Simulation summary

When kotulskite (PdTe) [P63/mmc] is calculated with LDA, the density of states within about 0.2 eV of the Fermi level is 0.491 states/eV per atom and the mean Fermi velocity is 5.877 10⁵ m/s.

When 4H-zinc sulphide [No. 186] (-2.25% biaxial strain in the (0001) plane) is calculated with Stillinger-Weber (force field), the lowest optical phonon at the zone centre (negative if imaginary) is 57.76 cm⁻¹.